Simulation summary

Formula & Space group & System & Functional & Mean radial shift ⟨Δr⟩ of the defect's first neighbours (negative if inward) [Å] & Largest displacement magnitude among host-lattice atoms [Å] \\
\hline
monoclinic Pt1 Se8 Sn3 & P2/m & neutral vacant Se site (site 3 of 4), 24-atom cell & r2SCAN+D3(BJ) & 0.035 & 0.562 \\
Ti6AgAu & Fm-3m & neutral Ag vacancy, 32-atom cell & DFT-PBE & -0.045 & 0.045 \\
monoclinic Al5 As6 Ga1 & Cm & neutral Ga-on-Al antisite defect (site 2 of 5), 36-atom cell & DFT-r2SCAN & 0.003 & 0.005 \\
rhombohedral Sb & R-3m & neutral Sb vacancy, 32-atom cell & DFT-PBEsol & -0.063 & 0.205 \\
tetragonal Pt1 Si4 & P4/nbm & neutral vacant Pt site, 40-atom cell & DFT-PBE & -0.244 & 0.247 \\
hexagonal WN (tungsten mononitride) & P63/mmc & neutral vacant W site (site 1 of 2), 32-atom cell & DFT-PBEsol & 0.019 & 0.183 \\
fluorite-type PtSn2 & Fm-3m & neutral vacant Pt site, 24-atom cell & DFT-PBE & -0.081 & 0.081 \\
trigonal Mo1 S4 V1 & P-3m1 & neutral vacant S site (site 4 of 4), 48-atom cell & PBE+D3(BJ) & -0.020 & 0.037 \\
cubic C1 Mg3 Te1 & Pm-3m & neutral vacant Te site, 40-atom cell & DFT-PBEsol & -0.045 & 0.045 \\
orthorhombic Ir1 O4 W1 & Cmmm & neutral vacant O site (next to 2 Ir and 1 W), 24-atom cell & DFT-PBEsol & -0.374 & 0.588 \\
stannite Cu2CdGeSe4 & I-42m & neutral Ge vacancy, 32-atom cell & DFT-r2SCAN & -0.137 & 0.249 \\
hexagonal ordered W0.5Mo0.5N & P63/mmc & neutral Mo-on-W antisite defect, 32-atom cell & DFT-PBEsol & 0.006 & 0.010 \\
anhydrite (CaSO4) & Cmcm & neutral Ca vacancy, 48-atom cell & DFT-r2SCAN & 0.083 & 0.155 \\
hexagonal B1 Na1 Pt3 & P6/mmm & neutral vacant Na site (14-fold site), 30-atom cell & DFT-r2SCAN & -0.051 & 0.439 \\
monoclinic ordered Sc0.75Al0.25N & C2/m & neutral Sc-on-Al antisite defect, 32-atom cell & DFT-PBEsol & 0.062 & 0.075 \\
monoclinic K2 Nb1 O6 Ta1 & Pm & neutral vacant O site (site 2 of 5), 30-atom cell & DFT-PBEsol & 0.157 & 0.227 \\
Ga4PN3 & P-43m & neutral P vacancy, 64-atom cell & DFT-r2SCAN & -0.186 & 0.186 \\
tetragonal O2 Sc2 Se1 & I4/mmm & neutral vacant O site, 25-atom cell & DFT-PBEsol & 0.017 & 0.096 \\
Cs2NiO2 & I4/mmm & neutral Cs vacancy, 25-atom cell & DFT-PBEsol & 0.252 & 0.282 \\
trigonal N3 Nb1 Ta1 V1 & P3m1 & neutral Nb-on-vanadium antisite defect, 24-atom cell & DFT-PBEsol & 0.041 & 0.044 \\
ZrHfCN & P4/mmm & neutral N vacancy, 32-atom cell & DFT-PBEsol & 0.085 & 0.108 \\
trigonal ordered Ge0.9375Si0.0625 & P3m1 & neutral vacant Ge site (site 2 of 15), 48-atom cell & DFT-PBE & -0.603 & 2.188 \\
monoclinic Si (silicon) & C2/m & neutral Si vacancy (site 4 of 4), 48-atom cell & DFT-PBE & -0.525 & 1.898 \\
KLiTa2O6 & R3 & neutral Li-on-Ta antisite (site 1 of 2), 30-atom cell & DFT-PBEsol & 0.207 & 0.381 \\